{"formula": "the aqueous equilibrium [FeF3(H2O)3] + F⁻ ⇌ [FeF4(H2O)2]⁻ + H2O", "xc": "LC-ωPBE-D3(BJ)/SMD//B3LYP-D4 with no outer waters", "remark": "the same calculation in ωB97M-V/SMD missed its lab check; the method's mean absolute error on like measurements is 8.8 log units", "log10 of the complex formation constant at 25 °C": 15.0}